{"formula": "S-substituted SiGe (F-43m, 3.12% S occupancy on the Si site, 7.3×10²⁰ cm⁻³)", "case": "ordered alloy at its undoped r2SCAN lattice constants, regularly spaced neutral dopants with local -43m symmetry", "xc": "DFT (r2SCAN)", "remark": "not checked against measurements; another form is close in energy, and other methods may prefer it", "mean nearest-neighbor distance of S [Å]": 2.527, "displacement of S from the lattice site [Å]": 0.00, "mean nearest-neighbor distance of the replaced atom in the undoped host [Å]": 2.402, "mean linear lattice strain if the cell were freed [%]": 0.083, "linear lattice strain per dopant density [Å³]": 1.13, "theoretical change in the band gap from the dopants' lattice strain alone [eV]": 0.004}